Computed values

trigonal HfSn<sub>4</sub>Se<sub>10</sub> (P-3m1, #164), (0001) in-plane biaxial strain of +0.75% | r2SCAN+D3(BJ) | mean electron effective mass: 0.48 m_e
Mg2SbP3 (Cmc21) | PBEsol | mean electron effective mass: 0.39 m_e
monoclinic PbFBr (C2/m, #12) | r2SCAN+rVV10 | mean electron effective mass: 0.58 m_e
monoclinic C<sub>6</sub>Br<sub>4</sub>O<sub>6</sub>Ru<sub>2</sub> (C2/m, #12) | GAM (remark: doubtful) | mean electron effective mass: 3.87 m_e
ZrTi3Ni4In2Sb2 (C2) | r2SCAN (remark: doubtful) | mean electron effective mass: 0.70 m_e
hexagonal BP (P6<sub>3</sub>/mmc, #194), (0001) in-plane biaxial strain of -1.5% | HLE17 (remark: doubtful) | mean electron effective mass: 0.31 m_e; vs experiment: unstrained BP (zincblende, F-43m): electron mass = 0.67 m_e (300 K)
Rb2InGaAs2O (Cm), at 4 GPa | WC (remark: doubtful) | mean electron effective mass: 0.15 m_e
Mo4SSe3Te4 (Cm), +1.2% shear strain between [010] and [100] | LDA | mean electron effective mass: 0.56 m_e
rhombohedral ordered Hg<sub>0.5</sub>Zn<sub>0.5</sub>O (R-3m, #166), -2.4% equibiaxial strain in (10-10), other strain components zero | SCAN | mean electron effective mass: 0.40 m_e
tetragonal HfZrTiO<sub>6</sub> (I4mm, #107) | PBEsol (remark: doubtful) | mean electron effective mass: 1.36 m_e
monoclinic CaZn<sub>3</sub>O<sub>4</sub> (Cm, #8) | r2SCAN | mean electron effective mass: 0.25 m_e
rhombohedral Sr<sub>2</sub>AuP (R3m, #160) | N12 | mean electron effective mass: 0.38 m_e
rhombohedral In<sub>3</sub>GaAl<sub>3</sub>Sb<sub>7</sub> (R3m, #160) | r2SCAN (remark: doubtful: the gap is so narrow that the bands may be inverted) | mean electron effective mass: 0.05 m_e
rhombohedral RbPbI<sub>3</sub> (R-3c, #167) | PBEsol (remark: doubtful: the result may have an error that comes from the set-up or the analysis) | mean electron effective mass: 0.27 m_e
trigonal GeP<sub>4</sub>S<sub>7</sub> (P-3m1, #164) | r2SCAN+rVV10 | mean electron effective mass: 0.34 m_e
monoclinic AsS<sub>3</sub>F (Pc, #7) | rev-vdW-DF2 (remark: doubtful: it relaxed to a cell whose proportions differ from the given one's by over 8%) | mean electron effective mass: 0.40 m_e
orthorhombic MgSn<sub>2</sub>Se<sub>3</sub> (Immm, #71) | r2SCAN (remark: doubtful: the gap is so narrow that the bands may be inverted) | mean electron effective mass: 0.20 m_e
triclinic C<sub>26</sub>H<sub>26</sub>Cl<sub>2</sub>N<sub>2</sub>S<sub>3</sub> (P-1, #2) | rVV10 | mean electron effective mass: 1.91 m_e
CaPb2Hf3O9 (Cmmm) | r2SCAN | mean electron effective mass: 0.58 m_e
rhombohedral Mg<sub>2</sub>InVO<sub>6</sub> (R3, #146) | WC | mean electron effective mass: 1.00 m_e
tetragonal ordered FrNa<sub>0.5</sub>Li<sub>0.5</sub>Se (P-4m2, #115) | r2SCAN | mean electron effective mass: 0.23 m_e
tetragonal AgYF<sub>4</sub> (P4/mmm, #123) | TASK | mean electron effective mass: 0.69 m_e
orthorhombic SrAsP (Pna2<sub>1</sub>, #33) | WC | mean electron effective mass: 0.73 m_e
PdSnF6 (R-3m) | HSE06 | mean electron effective mass: 0.61 m_e